We ran hybrid DFT (HSE06) on CsNaO₃Ti in Cmcm and found that its calculated least direct gap is 5.22 eV.
We ran DFT (r2SCAN) on BaBiCsF₆ in Cmcm and found that its density is 5.71 g/cm³, its energy above competing phases is 51 meV/atom and its cohesive energy is 4.34 eV/atom.